Compound	Case	Method	Remark	Fermi contact term for ⁶⁹Ga [MHz]	Axial hyperfine coupling constant b of ⁶⁹Ga (with A∥ = a + 2b) [MHz]
wurtzite GaN	phosphorus–manganese complex (PN–MnGa), charge +2, spin 1, about C3v symmetry, nucleus: Ga with 4 N at 1.91 to 2.02 Å, 2.96 Å from the atom with the most spin, mean of 3 alike	PBEsol on HSE06 geometries	the isotropic part lacks core polarization	32.1	3.20